Calculated properties

## (101)-oriented alpha-cristobalite SiO$_{2}$ with 4.9 Q3 Si-OH surface sites per nm², band of the Zn-O stretch of OH bonded to Zn (mixed with the Zn-O stretch of O bonded to Si and Zn; one mode per cell) at the reacting site before the step Zn-O-H* + HfCl4 → Zn-O-HfCl3* + HCl (earlier: ZnMe2 binds at O-H and loses Me as CH4, then H2O replaces the grafted group's Me with OH, releasing CH4), 1.6 nm² per periodic cell
PBEsol results
remark: not checked against measurements; less sure, as it couples to atoms that were held; rough, from few k-points
infrared intensity per cell, sum of the two in-plane polarizations: 2.4 km/mol